First-principles data

| Compound | System | Theory | Remark | E_TS − E(gas-phase reactant) [eV] |
|---|---|---|---|---|
| surface reaction CO₂_ads → CO_ads + O_ads on Mo(110) with 6.2 × 10¹⁴ cm⁻² of preadsorbed O | 1.12 nm² cell | rev-vdW-DF2 | this method missed its lab check on clean surfaces' barriers; the layer rearranges into a higher form than its reference, and a lower one may exist; any barrier to entering the layer is left out | -0.65 |
| dissociation of adsorbed O₂ into 2 O adatoms on Ru(0001) at a Cp coverage of 1.3 nm⁻² | 1.59 nm² cell | rev-vdW-DF2 | this method missed its lab check on clean surfaces' barriers; any barrier to entering the layer is left out | -2.37 |